## H-passivated Si(110) slab, one H per top Si atom, with 9.6 H per square nanometre adsorbed on it, removal of one surface atom as SiH4(g), 1.25 nm² slab cell
RPBE//r2SCAN+rVV10 results
remark: not checked against measurements; a rebuilt layer, which a real surface needn't reach; an upper bound
removal energy (at the easiest site found, with any ligands taken from the surface): 0.14 eV